formula	system	method	remark	result
amorphous InGaZnO_x (In/Ga/Zn molar ratio 1/3/6)	O atom (neighbours Ga at 1.87 Å (which has 4 O), Zn at 2.01 Å (4 O), Zn at 2.06 Å (4 O), In at 2.15 Å (5 O)), quenched sample no. 8, free of defects, convolved with a 1 eV broadening function, energies calibrated on the observed peak of ZnO	r2SCAN with a full core hole	not checked against measurements; a learned potential made the glass	O K-edge XAS peak cross-section (1st of 4 peaks) 1.28 Mb; O K-edge XAS peak cross-section (peak 2 of 4) 0.68 Mb; O K-edge absorption cross section at the 3rd of 4 peaks 0.45 Mb; cross section at the 4th of 4 maxima in the O K-edge XANES 0.44 Mb
amorphous InGaZnO_x (In/Ga/Zn molar ratio 10/1/1)	O atom (neighbours Ga at 1.87 Å (which has 4 O), Ga at 1.88 Å (4 O), In at 2.07 Å (4 O)), quenched sample no. 6, free of defects, convolved with a 1 eV broadening function, energies calibrated on the observed peak of ZnO	r2SCAN with half a core hole	not checked against measurements; a learned potential made the glass	O K-edge XAS peak cross-section (1st of 3 peaks) 1.12 Mb; O K-edge XAS peak cross-section (peak 2 of 3) 1.19 Mb; O K-edge absorption cross section at the 3rd of 3 peaks 0.43 Mb
amorphous InGaZnO_x (In/Ga/Zn molar ratio 2/1/2)	O atom (neighbours Ga at 1.91 Å (which has 5 O), Zn at 1.93 Å (4 O), Zn at 1.97 Å (5 O)), quenched sample no. 6, free of defects, convolved with a 1 eV broadening function, energies calibrated on the observed peak of ZnO	r2SCAN with half a core hole	not checked against measurements; a learned potential made the glass	O K-edge XAS peak cross-section (1st of 2 peaks) 1.15 Mb; O K-edge XAS peak cross-section (peak 2 of 2) 0.62 Mb
amorphous InGaZnO_x (In/Ga/Zn molar ratio 2/1/3)	O atom (neighbours Ga at 1.82 Å (which has 4 O), Zn at 1.95 Å (5 O), Zn at 2.06 Å (4 O), In at 2.14 Å (6 O)), quenched sample no. 5, free of defects, convolved with a 1 eV broadening function, energies calibrated on the observed peak of ZnO	r2SCAN with half a core hole	not checked against measurements; a learned potential made the glass	O K-edge XAS peak cross-section (1st of 2 peaks) 1.19 Mb; O K-edge XAS peak cross-section (peak 2 of 2) 0.69 Mb
amorphous In-Ga-Zn oxide (In:Ga:Zn = 1:2:1)	O atom (neighbours Ga at 1.85 Å (which has 4 O), Ga at 1.87 Å (5 O), Zn at 2.00 Å (4 O), Ga at 2.14 Å (5 O)), defect-free, quenched sample 7, 1 eV broadening, energy scale calibrated to ZnO's measured peak	r2SCAN with a full core hole	not checked against measurements; a learned potential made the glass	O K-edge XAS peak cross-section (1st of 3 peaks) 1.13 Mb; O K-edge XAS peak cross-section (peak 2 of 3) 1.04 Mb; O K-edge absorption cross section at the 3rd of 3 peaks 0.49 Mb
amorphous gallium-zinc oxide (1:1 Ga:Zn)	O atom (neighbours Ga at 1.82 Å (which has 4 O), Zn at 1.89 Å (3 O), Ga at 1.91 Å (4 O); 2.81 Å from the defect) at an O vacancy (charge 0; the missing O was bonded to 2 Ga and 1 Zn; nearest metals Zn at 1.4 Å, Ga at 1.7 Å, Ga at 3.0 Å, Ga at 3.1 Å and Ga at 3.4 Å), convolved with a 1 eV broadening function, energies calibrated on the observed peak of ZnO	r2SCAN with half a core hole	not checked against measurements; a learned potential made the glass	σ_abs at the only O K-edge peak 1.30 Mb
amorphous indium-zinc oxide (1:2 In:Zn)	O atom (neighbours Zn at 1.97 Å (which has 4 O), In at 2.09 Å (5 O), In at 2.17 Å (6 O), In at 2.28 Å (5 O)), quenched sample no. 6, free of defects, convolved with a 1 eV broadening function, energies calibrated on the observed peak of ZnO	LAK with a full core hole on r2SCAN geometries	not checked against measurements; a learned potential made the glass	O K-edge XAS peak cross-section (1st of 2 peaks) 0.67 Mb; O K-edge XAS peak cross-section (peak 2 of 2) 1.07 Mb
am-In2O3	O atom (neighbours In at 2.05 Å (which has 6 O), In at 2.14 Å (6 O), In at 2.24 Å (7 O), In at 2.57 Å (6 O)), quenched sample no. 6, free of defects, convolved with a 1 eV broadening function, energies calibrated on the observed peak of ZnO	LAK with a full core hole on r2SCAN geometries	not checked against measurements; a learned potential made the glass	O K-edge XAS peak cross-section (1st of 2 peaks) 1.08 Mb; O K-edge XAS peak cross-section (peak 2 of 2) 0.79 Mb
amorphous InGaZnO_x (In/Ga/Zn molar ratio 3/2/1)	O atom (neighbours Ga at 1.83 Å (which has 4 O), Ga at 1.88 Å (4 O), Ga at 1.92 Å (5 O); 2.4 Å from the defect) at an O vacancy (charge 0; the missing O was bonded to 2 In and 2 Ga; nearest metals In at 1.9 Å, Ga at 2.2 Å, In at 2.3 Å, Ga at 2.4 Å and In at 2.9 Å), convolved with a 1 eV broadening function, energies calibrated on the observed peak of ZnO	LAK with a full core hole on r2SCAN geometries	not checked against measurements; a learned potential made the glass	O K-edge XAS peak cross-section (1st of 2 peaks) 1.16 Mb; O K-edge XAS peak cross-section (peak 2 of 2) 0.49 Mb
amorphous In-Ga-Zn oxide (In:Ga:Zn = 4:2:3)	O atom (neighbours Ga at 1.90 Å (which has 4 O), Zn at 2.06 Å (4 O), In at 2.10 Å (4 O), In at 2.29 Å (5 O); 2.2 Å from the defect) at an O vacancy (charge +2; the missing O was bonded to 2 In, 1 Ga and 1 Zn; nearest metals In at 2.1 Å, Zn at 2.3 Å, Ga at 2.5 Å, In at 2.7 Å and In at 3.4 Å), 1 eV broadening, energy scale calibrated to ZnO's measured peak	LAK with a full core hole on r2SCAN geometries	not checked against measurements; a learned potential made the glass	O K-edge XAS peak cross-section (1st of 4 peaks) 0.89 Mb; O K-edge XAS peak cross-section (peak 2 of 4) 0.87 Mb; O K-edge absorption cross section at the 3rd of 4 peaks 0.66 Mb; cross section at the 4th of 4 maxima in the O K-edge XANES 0.47 Mb
amorphous gallium-zinc oxide (1:2 Ga:Zn)	O atom (neighbours Ga at 1.84 Å (which has 4 O), Zn at 1.89 Å (4 O), Ga at 1.90 Å (4 O); 2.04 Å from the defect) at an O vacancy (charge +2; the missing O was bonded to 1 Ga and 2 Zn; nearest metals Zn at 1.9 Å, Ga at 2.2 Å, Zn at 2.6 Å, Ga at 3.2 Å and Ga at 3.9 Å), convolved with a 1 eV broadening function, energies calibrated on the observed peak of ZnO	LAK with a full core hole on r2SCAN geometries	not checked against measurements; a learned potential made the glass; includes a lasting rearrangement of the glass	O K-edge XAS peak cross-section (1st of 3 peaks) 1.12 Mb; O K-edge XAS peak cross-section (peak 2 of 3) 0.38 Mb; O K-edge absorption cross section at the 3rd of 3 peaks 0.39 Mb
reduced-density amorphous InGaZnO4 (ρ = 4.75 g cm⁻³)	O atom (neighbours Ga at 1.89 Å (which has 4 O), Ga at 1.91 Å (4 O), Zn at 1.95 Å (4 O); 2.12 Å from the defect) at an O vacancy (charge +2; the missing O was bonded to 2 In and 1 Ga; nearest metals Ga at 2.0 Å, In at 2.4 Å, Zn at 2.8 Å, Ga at 2.8 Å and In at 2.8 Å), convolved with a 1 eV broadening function, energies calibrated on the observed peak of ZnO	r2SCAN with a full core hole	not checked against measurements; a learned potential made the glass; includes a lasting rearrangement of the glass	O K-edge XAS peak cross-section (1st of 3 peaks) 1.09 Mb; O K-edge XAS peak cross-section (peak 2 of 3) 0.96 Mb; O K-edge absorption cross section at the 3rd of 3 peaks 0.45 Mb